Computed values

r2SCAN run on orthorhombic Au7Ag in Pmmm finished: density of states at the Fermi level = 0.270 states/eV per atom
RPBE run on Si4Ge3C in P-43m finished: density of states at the Fermi level = 0.055 states/eV per atom
PBEsol+D3(BJ) run on tetragonal SbGa2AlP4 in P-4m2 finished: density of states at the Fermi level = 0.445 states/eV per atom
r2SCAN run on hexagonal NbSiC2 in P6_3mc, under 6 GPa pressure finished: density of states at the Fermi level = 0.423 states/eV per atom
r2SCAN run on δ′-NbN in P63/mmc, -1% biaxial strain in the (11-20) plane finished: density of states at the Fermi level = 0.174 states/eV per atom, mean Fermi velocity = 4.866 10⁵ m/s
LDA (VWN) run on monoclinic HgPb2Sn in Cm, under 4.5 GPa pressure finished: density of states at the Fermi level = 0.466 states/eV per atom, mean Fermi velocity = 10.90 10⁵ m/s
LDA run on MnPdPtNi in Pmmm, at 16 GPa finished: density of states at the Fermi level = 1.040 states/eV per atom, mean Fermi velocity = 2.935 10⁵ m/s, spin polarisation near the Fermi level = 13.04 %, largest spin moment on one atom = 3.297 μB
LDA run on tetragonal SnCuO2 in P4mm (remark: doubtful: it relaxed to a cell whose proportions differ from the given one's by over 8%) finished: density of states at the Fermi level = 0.489 states/eV per atom, mean Fermi velocity = 3.327 10⁵ m/s
LDA run on rock-salt GaAs in Fm-3m finished: density of states at the Fermi level = 0.552 states/eV per atom, mean Fermi velocity = 9.646 10⁵ m/s, energy relative to the zinc blende structure = 277.2 meV/atom
BLYP run on Zr2P2S in P63/mmc finished: density of states at the Fermi level = 0.052 states/eV per atom
PBE run on tetragonal Mn4Co4CN in P4/mmm, under 1.5 GPa pressure finished: density of states at the Fermi level = 1.038 states/eV per atom, spin polarisation near the Fermi level = -32.04 %, largest spin moment on one atom = 2.069 μB
r2SCAN run on AuBiO2 in P4mm finished: density of states at the Fermi level = 0.072 states/eV per atom
PBEsol run on ZrMoP in P-62m, +1.6% biaxial strain in the (0001) plane, other dimensions held finished: density of states at the Fermi level = 0.439 states/eV per atom, energy relative to the unstrained cell = 11.99 meV/atom, mean in-plane stress, positive in tension = 7.641 GPa
revPBE run on TiBiMn2O6 in R3 finished: density of states at the Fermi level = 0.486 states/eV per atom, spin polarisation near the Fermi level = -100 %, largest spin moment on one atom = 4.406 μB
LDA run on trigonal iridium ditelluride (IrTe2) in P-3m1 finished: density of states at the Fermi level = 0.596 states/eV per atom, mean Fermi velocity = 5.864 10⁵ m/s
r2SCAN run on orthorhombic CaZrSi2 in Amm2 finished: density of states at the Fermi level = 0.432 states/eV per atom, mean Fermi velocity = 4.463 10⁵ m/s
PBEsol run on hexagonal ordered Ta0.5Nb0.5C in P-6m2, biaxial ε_∥ = +2.25%, (10-10) plane finished: density of states at the Fermi level = 0.837 states/eV per atom, mean Fermi velocity = 3.583 10⁵ m/s, energy relative to the unstrained cell = 22.20 meV/atom, mean in-plane stress, positive in tension = 13.69 GPa
PBEsol run on Pd3Cd3Sb2 in Pm, +3% biaxial strain in the (010) plane finished: density of states at the Fermi level = 0.425 states/eV per atom, energy relative to the unstrained cell = 5.814 meV/atom, mean in-plane stress, positive in tension = 1.471 GPa
PBE run on trigonal WTiS2Te2 in P3m1 finished: density of states at the Fermi level = 0.442 states/eV per atom
PBEsol run on rhombohedral TaHfSi2 in R-3m finished: density of states at the Fermi level = 0.600 states/eV per atom, mean Fermi velocity = 5.443 10⁵ m/s
LDA run on cubic CoNiSi in F-43m finished: density of states at the Fermi level = 1.495 states/eV per atom, mean Fermi velocity = 1.943 10⁵ m/s, spin polarisation near the Fermi level = -57.80 %, largest spin moment on one atom = 0.812 μB
r2SCAN run on Ir2TlPb2 in P-3m1, +2.4% uniaxial strain along [0001], other dimensions held finished: density of states at the Fermi level = 0.315 states/eV per atom
PBEsol run on hexagonal PtNiSi in P6_3/mmc finished: density of states at the Fermi level = 0.547 states/eV per atom
PBE run on tetragonal Fe5Co2Pd3 in P4/mmm finished: density of states at the Fermi level = 0.814 states/eV per atom, spin polarisation near the Fermi level = -61.68 %, largest spin moment on one atom = 3.054 μB